DFT results

monoclinic Hf3ZrSe5Te3 (Cm, no. 8)
functional: rev-vdW-DF2
bulk modulus B_0: 30 GPa

rhombohedral BaPtAl2 (R3m, no. 160)
functional: SevenNet-0 (machine-learned potential)
bulk modulus B_0: 60 GPa

Fe4PtNi (Pmmm)
functional: r²SCAN
remark: doubtful: it relaxed to a cell whose proportions differ from the given one's by over 8%
bulk modulus B_0: 193 GPa

Rb4AuBr2Cl (P2/m)
functional: PBEsol
bulk modulus B_0: 14 GPa

monoclinic CdZn2HgSe3Te (Cm, no. 8)
functional: PET-OMAD-S (machine-learned potential)
bulk modulus B_0: 53 GPa

triclinic Pd2CoNi3Sn8 (P1, no. 1)
functional: PBEsol
bulk modulus B_0: 115 GPa

monoclinic Ni3Bi2Te2 (C2/m, no. 12)
functional: PET-OMat-S (machine-learned potential)
bulk modulus B_0: 74 GPa

orthorhombic Sr2TaTiNi2As4 (C222, no. 21)
functional: r²SCAN
bulk modulus B_0: 74 GPa

monoclinic PbCd3Se3S (Cm, no. 8)
functional: PBEsol
bulk modulus B_0: 36 GPa

tetragonal SrAgO2 (P4/mmm, no. 123)
functional: r²SCAN
bulk modulus B_0: 106 GPa

monoclinic Nb3CoSb (P21/m, no. 11)
functional: r²SCAN
bulk modulus B_0: 156 GPa

tetragonal Fe2Pd3Au (P4/mmm, no. 123)
functional: EAM (force field)
bulk modulus B_0: 171 GPa